DFT results

Within r2SCAN with HSE06 band edges, O-site N in double perovskite strontium zinc tungstate [P2<sub>1</sub>/c, no. 14] (Wyck. 4e, frac. coords 0.27 0.72 0.03, defect's lowest-energy growth limit) (remark: The perfect crystal gains by a distortion that a defect or a carrier set off in another calculation, so it is probably unstable at 0 K, and these numbers are for the undistorted form) is found to have a formation energy with Fermi level in mid gap of 2.05 eV.